{"compound": "tetragonal RhSnSbO6", "space_group": "P42nm, no. 102", "method": "r²SCAN", "Rh root mean square displacement (1D RMSD) at 298 K [Å]": 0.047, "Sn root mean square displacement (1D RMSD) at 298 K [Å]": 0.053, "Sb root mean square displacement (1D RMSD) at 298 K [Å]": 0.050, "O root mean square displacement (1D RMSD) at 298 K [Å]": 0.074}
{"compound": "tetragonal Cs3Ta(O2)4 (cesium tetraperoxotantalate(V))", "space_group": "I-42m, no. 121", "method": "r²SCAN", "Cs root mean square displacement (1D RMSD) at 298 K [Å]": 0.161, "Ta root mean square displacement (1D RMSD) at 298 K [Å]": 0.112, "O root mean square displacement (1D RMSD) at 298 K [Å]": 0.152}
{"compound": "cubic Laves phase SrAl2", "method": "r²SCAN", "Sr root mean square displacement (1D RMSD) at 298 K [Å]": 0.089, "Al root mean square displacement (1D RMSD) at 298 K [Å]": 0.099}
{"compound": "alpha-cristobalite GeO2", "space_group": "P41212", "method": "r²SCAN", "Ge root mean square displacement (1D RMSD) at 298 K [Å]": 0.093, "O root mean square displacement (1D RMSD) at 298 K [Å]": 0.121}
{"compound": "monoclinic Zn(BF4)2 (zinc fluoroborate)", "space_group": "C2/c, no. 15", "method": "r2SCAN+rVV10", "Zn root mean square displacement (1D RMSD) at 298 K [Å]": 0.162, "B root mean square displacement (1D RMSD) at 298 K [Å]": 0.153, "F root mean square displacement (1D RMSD) at 298 K [Å]": 0.172}
{"compound": "ludwigite Ni5SnO4(BO3)2", "method": "r2SCAN+U", "Ni root mean square displacement (1D RMSD) at 298 K [Å]": 0.065, "Sn root mean square displacement (1D RMSD) at 298 K [Å]": 0.055, "B root mean square displacement (1D RMSD) at 298 K [Å]": 0.065, "O root mean square displacement (1D RMSD) at 298 K [Å]": 0.071}
{"compound": "cerussite (lead(II) carbonate)", "space_group": "Pnma, no. 62", "method": "r²SCAN", "Pb root mean square displacement (1D RMSD) at 298 K [Å]": 0.116, "C root mean square displacement (1D RMSD) at 298 K [Å]": 0.105, "O root mean square displacement (1D RMSD) at 298 K [Å]": 0.136}
{"compound": "cubic Laves phase HfNi2", "method": "r²SCAN", "Hf root mean square displacement (1D RMSD) at 298 K [Å]": 0.118, "Ni root mean square displacement (1D RMSD) at 298 K [Å]": 0.075}
{"compound": "cubic CuZnCr4S8", "space_group": "F-43m, no. 216", "method": "r²SCAN", "Cu root mean square displacement (1D RMSD) at 298 K [Å]": 0.094, "Zn root mean square displacement (1D RMSD) at 298 K [Å]": 0.091, "Cr root mean square displacement (1D RMSD) at 298 K [Å]": 0.080, "S root mean square displacement (1D RMSD) at 298 K [Å]": 0.081}
{"compound": "tetragonal NbO2 (niobium(IV) oxide)", "space_group": "I41/a, no. 88", "method": "r²SCAN", "Nb root mean square displacement (1D RMSD) at 298 K [Å]": 0.057, "O root mean square displacement (1D RMSD) at 298 K [Å]": 0.078}
{"compound": "MnAlCrO4 spinel", "space_group": "Imma, no. 74", "method": "r2SCAN+U", "Mn root mean square displacement (1D RMSD) at 298 K [Å]": 0.069, "Al root mean square displacement (1D RMSD) at 298 K [Å]": 0.061, "Cr root mean square displacement (1D RMSD) at 298 K [Å]": 0.057, "O root mean square displacement (1D RMSD) at 298 K [Å]": 0.067}
{"compound": "tetragonal CuZn2AlS4", "space_group": "I-42m, no. 121", "method": "r²SCAN", "Cu root mean square displacement (1D RMSD) at 298 K [Å]": 0.119, "Zn root mean square displacement (1D RMSD) at 298 K [Å]": 0.101, "Al root mean square displacement (1D RMSD) at 298 K [Å]": 0.087, "S root mean square displacement (1D RMSD) at 298 K [Å]": 0.088}
{"compound": "tetragonal Zr2TiO6", "space_group": "P42/mnm, no. 136", "method": "r²SCAN", "Zr root mean square displacement (1D RMSD) at 298 K [Å]": 0.073, "Ti root mean square displacement (1D RMSD) at 298 K [Å]": 0.079, "O root mean square displacement (1D RMSD) at 298 K [Å]": 0.077}
{"compound": "SrBiO3", "space_group": "P21/c", "method": "r²SCAN", "Sr root mean square displacement (1D RMSD) at 298 K [Å]": 0.097, "Bi root mean square displacement (1D RMSD) at 298 K [Å]": 0.071, "O root mean square displacement (1D RMSD) at 298 K [Å]": 0.110}
{"compound": "rhombohedral Zn3GaAlSe6", "space_group": "R3, no. 146", "method": "r²SCAN", "Zn root mean square displacement (1D RMSD) at 298 K [Å]": 0.117, "Ga root mean square displacement (1D RMSD) at 298 K [Å]": 0.103, "Al root mean square displacement (1D RMSD) at 298 K [Å]": 0.102, "Se root mean square displacement (1D RMSD) at 298 K [Å]": 0.102}
{"compound": "tetragonal Er2Mg2Ru", "space_group": "I4/mmm, no. 139", "method": "r²SCAN", "Er root mean square displacement (1D RMSD) at 298 K [Å]": 0.089, "Mg root mean square displacement (1D RMSD) at 298 K [Å]": 0.118, "Ru root mean square displacement (1D RMSD) at 298 K [Å]": 0.083}
{"compound": "monoclinic SrVSi2O6", "space_group": "C2/c, no. 15", "method": "r2SCAN+U", "Sr root mean square displacement (1D RMSD) at 298 K [Å]": 0.083, "V root mean square displacement (1D RMSD) at 298 K [Å]": 0.065, "Si root mean square displacement (1D RMSD) at 298 K [Å]": 0.062, "O root mean square displacement (1D RMSD) at 298 K [Å]": 0.080}
{"compound": "rhombohedral Ca2ZnMoO6", "space_group": "R3, no. 146", "method": "r²SCAN", "Ca root mean square displacement (1D RMSD) at 298 K [Å]": 0.095, "Zn root mean square displacement (1D RMSD) at 298 K [Å]": 0.082, "Mo root mean square displacement (1D RMSD) at 298 K [Å]": 0.067, "O root mean square displacement (1D RMSD) at 298 K [Å]": 0.093}
{"compound": "monoclinic TiCl4 (titanic chloride)", "space_group": "P21/c, no. 14", "method": "r2SCAN+rVV10", "Ti root mean square displacement (1D RMSD) at 298 K [Å]": 0.173, "Cl root mean square displacement (1D RMSD) at 298 K [Å]": 0.215}
{"compound": "wadeite-type Rb2SnSi3O9", "method": "r²SCAN", "Rb root mean square displacement (1D RMSD) at 298 K [Å]": 0.120, "Sn root mean square displacement (1D RMSD) at 298 K [Å]": 0.065, "Si root mean square displacement (1D RMSD) at 298 K [Å]": 0.068, "O root mean square displacement (1D RMSD) at 298 K [Å]": 0.100}
{"compound": "SrB4O7", "space_group": "Pmn21", "method": "r²SCAN", "Sr root mean square displacement (1D RMSD) at 298 K [Å]": 0.077, "B root mean square displacement (1D RMSD) at 298 K [Å]": 0.058, "O root mean square displacement (1D RMSD) at 298 K [Å]": 0.062}
{"compound": "orthorhombic K2ZnSi2O6", "space_group": "C2221, no. 20", "method": "r²SCAN", "K root mean square displacement (1D RMSD) at 298 K [Å]": 0.138, "Zn root mean square displacement (1D RMSD) at 298 K [Å]": 0.090, "Si root mean square displacement (1D RMSD) at 298 K [Å]": 0.082, "O root mean square displacement (1D RMSD) at 298 K [Å]": 0.109}
{"compound": "tetragonal ordered Mg0.9375Zn0.0625O", "space_group": "P4/mmm, no. 123", "method": "r²SCAN", "Mg root mean square displacement (1D RMSD) at 298 K [Å]": 0.063, "Zn root mean square displacement (1D RMSD) at 298 K [Å]": 0.066, "O root mean square displacement (1D RMSD) at 298 K [Å]": 0.063}
{"compound": "monoclinic Cr3MoSe8", "space_group": "Pm, no. 6", "method": "r2SCAN+rVV10", "Cr root mean square displacement (1D RMSD) at 298 K [Å]": 0.083, "Mo root mean square displacement (1D RMSD) at 298 K [Å]": 0.077, "Se root mean square displacement (1D RMSD) at 298 K [Å]": 0.086}